{"compound": "SnGe2SiO8", "space_group": "No. 81", "method": "HSE06", "theoretical smallest direct gap [eV]": 5.116, "median of the energy distribution of optical transitions [eV]": 11.70}